First-principles data

[transition-state theory on r2SCAN+rVV10] (101) face of α-cristobalite (SiO2) bearing 4.9 single silanols (≡Si–OH) per square nanometre, reaction Ge-O-H* + SiCl4 → Ge-O-SiCl3* + HCl (next cycle's ligand exchange; following O-H* + GeCl4 → O-GeCl3* + HCl and then O-GeCl3* + H2O → O-GeCl2(OH)* + HCl and then O-GeCl2(OH)* + H2O → O-GeCl(OH)2* + HCl and then O-GeCl(OH)2* + H2O → O-Ge(OH)3* + HCl; the grafted Ge is bonded to one O of the surface), 1.63 nm² cell (remark: this method missed its lab check on barriers; a lower path may exist): common logarithm of the reaction rate in s⁻¹ per open site under 1 Torr of reactant gas at 100 °C = -3.8, common logarithm of the reaction rate in s⁻¹ per open site under 1 Torr of reactant gas at 200 °C = -2.8, common logarithm of the reaction rate in s⁻¹ per open site under 1 Torr of reactant gas at 300 °C = -2.1, common logarithm of the reaction rate in s⁻¹ per open site under 1 Torr of reactant gas at 400 °C = -1.5, log10 of the rate constant (s⁻¹) for reaction from the adsorbed state at 100 °C = 1.5, log10 of the rate constant (s⁻¹) for reaction from the adsorbed state at 200 °C = 3.7
[transition-state theory on r2SCAN+rVV10] a-Si3N4 with 4.3 NH2/nm² and 4.3 NH/nm², etch step (*N)2(*NH)Si(OH) + H2O(g) → (*N)(*NH)Si(OH)2 + *NH (H2O breaking the Si-N back bond (to *N), with a neighbouring group of the surface as the proton's relay), at the Si that starts bonded to O at 1.64, N at 1.71, N at 1.79 and N at 1.86 Å, whose 1.86 Å bond breaks, 1.16 nm² cell (remark: this method missed its lab check on barriers; a higher saddle may lie on the way; a lower path may exist; its edge-sharing tetrahedra may be unusually reactive; one patch of a glass that a learned potential made; one site of one small amorphous model; the surface is metastable, as it has a lower form): log10 of the elementary-step rate per free surface site in s⁻¹ from the gas at p = 1 Torr and T = 250 °C = -7.7, log10 of the elementary-step rate per free surface site in s⁻¹ from the gas at p = 1 Torr and T = 600 °C = -4.0, log10 of the rate constant in s⁻¹ for reaction from the adsorbed state at 25 °C = -15.1, log10 of the rate constant in s⁻¹ for reaction from the adsorbed state at 250 °C = -3.7, log10 of the rate constant in s⁻¹ for reaction from the adsorbed state at 600 °C = 2.3